With HSE, we obtain for NdSc3Zr4O14 (R-3m) (remark: 4f levels left out) a calculated band-gap energy of 3.81 eV. With r²SCAN, we obtain for the (11-20) Zr4O surface (R-3) an E_surf of 1.92 J/m². Calculations on MnCo3B4 (Pm) (spin polarization neglected) with r²SCAN yield a volume per atom of 7.7 A^3/atom. Calculations on the (201) surface of CuSbS (Pnma) with r²SCAN yield a semilocal electron affinity χ = E_vac − E_C of 4.36 eV and an IE (semilocal DFT) of 4.46 eV. Calculations on thortveitite-type Ca2As2O7 (C2/m) with an optimally tuned hybrid (PBE-based, with a spin-orbit correction) yield an offset of the lowest direct gap above the band gap, calculated with the optimally tuned hybrid of 0.00 eV. Calculations on Ti3GaC2 MAX phase with r²SCAN yield a mass density of 5.26 g/cc, a decomposition energy ΔE_d (compound minus competing phases) of -9 meV atom⁻¹, a cohesion energy of 6.28 eV per atom and a DOS at E_F of 0.28 per eV per atom. With r2SCAN+rVV10, we obtain for monoclinic TaTe2 (C2/m) a mass density of 9.01 g/cc, a decomposition energy ΔE_d (compound minus competing phases) of -42 meV atom⁻¹, a cohesion energy of 4.82 eV per atom and a DOS at E_F of 0.34 per eV per atom. In experiments on TaTe2 (C2/m), the density is 9.4 g/cm³ (monoclinic, 298 K). With HSE, we obtain for CaAl2O4 (P21) a calculated band-gap energy of 6.01 eV. With r2SCAN, against HSE06's band edges, we obtain for a Li interstitial defect (Li_{i}) in orthorhombic Y2W3O12 (Pbcn) an E_A − E_V of 5.80 eV. With GGA-PBEsol, we obtain for TiAsTe (Immm) a mass density of 7.10 g/cc, a decomposition energy ΔE_d (compound minus competing phases) of -50 meV atom⁻¹ and a DOS at E_F of 0.12 per eV per atom. Calculations on the (001) surface of ZrSiPo (P4/nmm) with r²SCAN yield an E_surf of 0.06 J/m². With r2SCAN+rVV10, we obtain for Y3P2Se (P-3m1) a volume per atom of 23.1 A^3/atom.